Computed values

Formula, Space group, expt., Theory, Result
La2CoScO6, Fm-3m, -, r2SCAN+U, mean atomic volume 11.9 Å³/atom
V2IBr3, C2/m, -, r2SCAN+U+rVV10, magnetic moment per atom 0.00 μB per atom
KNaZnS2, C2/c, -, r²SCAN, r2SCAN E_g w/o SOC 2.99 eV
rock-salt strontium polonide, -, density = 6.3 g/cm³ (halite type), r2SCAN+rVV10, shear modulus μ 20.6 GPa; E 51.1 GPa; Poisson's ratio ν 0.24; mass density 6.23 g/cm³; incompressibility K 32.7 GPa; universal elastic anisotropy index 1.0
Sc2Cr2Ge2C, C2/m, -, r²SCAN, Ge 4p electron count per atom (filled states) 3.2; normalized first moment of the occupied Ge 4p projected density of states about E_F -3.34 eV; C 2p electron count per atom (filled states) 3.4; normalized first moment of the occupied C 2p projected density of states about E_F -3.60 eV
Na2NiCoF8, Cmmm, -, HSE, calculated energy band gap 3.56 eV
LaMg2MnN4, Pmn2_1, -, r²SCAN, shear modulus μ 43.4 GPa; E 116 GPa; Poisson's ratio ν 0.34; mass density 4.50 g/cm³; incompressibility K 120 GPa; universal elastic anisotropy index 0.68
MnTiWO6, P-31c, -, r2SCAN + SOC, magnetic anisotropy constant K -0.28 MJ/m³; magnetocrystalline anisotropy (MCA) -0.18 meV per magnetic atom